{"formula": "triclinic C3H6N10O3", "sg": "#1", "case": "at 2 GPa", "xc": "r²SCAN+rVV10", "hole eff. mass (directional harmonic avg.) [m₀]": 1.755}
{"formula": "Hf3SnS5Te3", "sg": "P3m1", "xc": "HSEsol", "theoretical energy gap [eV]": 0.00}
{"formula": "monoclinic Hf1 S3", "sg": "#11", "case": "under uniaxial strain of -3% in the [100] direction", "xc": "rev-vdW-DF2", "volume [Å^3/atom]": 19.8}
{"formula": "monoclinic Te4 Ti1 Zr1", "sg": "#10", "case": "under uniaxial strain of -2% in the [001] direction", "xc": "rev-vdW-DF2", "remark": "doubtful", "density of states within about 0.2 eV of the Fermi energy [states/eV per atom]": 0.379}
{"formula": "orthorhombic Ga1 In1 Nb2 Pd4", "sg": "#47", "xc": "GAM", "volume [Å^3/atom]": 16.7}
{"formula": "hexagonal Mo1 Re1 S4", "sg": "#187", "case": "at 0.5 GPa", "xc": "rev-vdW-DF2", "density of states within about 0.2 eV of the Fermi energy [states/eV per atom]": 0.604, "spin polarisation of the electronic states near the Fermi level [%]": 4.20, "maximum spin magnetic moment on a single atom [μ_B]": 0.133}
{"formula": "Xe", "sg": "Im-3m", "case": "at 4 GPa", "xc": "r²SCAN+rVV10", "volume [Å^3/atom]": 42.0}
{"formula": "triclinic C10H22MnN4O16P4", "sg": "#2", "case": "at 7.5 GPa", "xc": "hybrid DFT (HSE06)", "maximum spin magnetic moment on a single atom [μ_B]": 4.362}
{"formula": "MoIrAu", "sg": "P21/m", "xc": "DFT (PBEsol)", "lowest zone-center optical phonon frequency (negative if imaginary) [1/cm]": 80.45}
{"formula": "triclinic C26H8Br2F14N2O4", "sg": "#2", "case": "at 2 GPa", "xc": "DFT (LDA)", "remark": "doubtful", "hole eff. mass (directional harmonic avg.) [m₀]": 4.813}
{"formula": "cubic Al1 Ga1 Ir2", "sg": "#225", "xc": "PET-MAD-S 1.6 (machine-learned potential)", "enthalpy of formation [eV/atom]": -0.74}
{"formula": "trigonal Hf3 N6 Nb1 Zr2", "sg": "#156", "xc": "DFT (r2SCAN)", "D_calc [g/cm³]": 10.69, "mean NN distance [Å]": 2.249, "length of lattice vector a [Å]": 3.127, "lattice parameter c [Å]": 16.43, "average distance from the Nb site to its 6 nearest neighbors [Å]": 2.240}